DFT results

According to r²SCAN+rVV10, monoclinic Ni$_4$TeS$_3$ (Pm, #6) (under uniaxial strain of +1.5% in the [100] direction) has a longest distance from Te to its first shell of neighbours of 2.590 Å and a mean transverse strain of -0.440 %.
At the rVV10 level, monoclinic Sn$_2$TiSe$_4$Te$_2$ (C2/m, #12) (under 1.5 GPa) shows a longest distance from Te to its first shell of neighbours of 2.805 Å and a change in volume of -5.123 %.
At the r²SCAN level, monoclinic LaIn$_2$BiTe$_4$ (P2/m, #10) ((001)-plane biaxial strain: +3.6%) shows a longest distance from Te to its first shell of neighbours of 3.434 Å and a strain normal to the (001) plane of -4.230 %.
According to HSE, orthorhombic CaZr$_2$TeO$_8$ (Cmmm, #65) ((001)-plane biaxial strain: +1.5%) has a longest distance from Te to its first shell of neighbours of 1.978 Å and a strain normal to the (001) plane of -0.911 %.